F⁻-mediated splitting of SiH2(OH)-GeH3 (SiGe model cluster) at its Si–Ge bond under aqueous conditions, 3 added explicit waters, c(etchant) = 1 mol/L, along the associative path | ωB97M-V/SMD//B3LYP-D4 (remark: this method missed its lab check; no saddle was found, so a constrained structure stands in for it) | ΔE_elec of TS1 (Si-F formation) vs. separated reactants -17.2 kJ mol⁻¹
aqueous-phase Si–Cl bond breaking by F⁻ attack on a Si(SiH3)3–Cl cluster representing silicon after halogen etching, 4 added explicit waters, c(etchant) = 1 mol/L, along the associative path | ωB97M-V/SMD//B3LYP-D4 (remark: this method missed its lab check; no saddle was found, so a constrained structure stands in for it) | ΔE_elec of TS1 (Si-F formation) vs. separated reactants -31.9 kJ mol⁻¹ | second-step (Si–Cl bond scission) transition-state electronic energy relative to the reactants at infinite separation -43.3 kJ mol⁻¹